DFT results

Calculations on neutral V_Ti in TiSrF5 in C2/c, monoclinic (28-atom cell, chemical potentials of the pure elements) with mBEEF (remark: doubtful: it includes the strain energy of another functional's geometry) yield an E_form of 4.64 eV.

Calculations on a neutral C vacancy (next to 1 Hf and 5 Ta) in HfTa3C4 in Cmmm (32-atom cell, from the pure elements) with r2SCAN-L (remark: doubtful: it includes the strain energy of another functional's geometry) yield an E_form of 0.87 eV.

Calculations on neutral Hf_Pt (site 1 of 2) in Pt4HfSe10 in P-3m1, trigonal (45-atom cell, chemical potentials of the pure elements) with SOGGA (remark: doubtful: it includes the strain energy of another functional's geometry) yield an E_form of -1.92 eV.

With vdW-DF2, we obtain for neutral Cu_Al (5-fold site) in Al3Zn4CuLa2 in P-4m2, tetragonal (30-atom cell, chemical potentials of the pure elements) (remark: doubtful: it includes the strain energy of another functional's geometry) an E_form of 0.30 eV.